r2SCAN+rVV10 predicts that CuSr4NaSb2Te2 (space group #59) has a net magnetic moment μ of 0.0 μ_B/atom.
r²SCAN gives Na2N2O5 (space group #5) (no spin) a density of 2.28 g/cm³ and an E_coh of 3.83 eV/atom.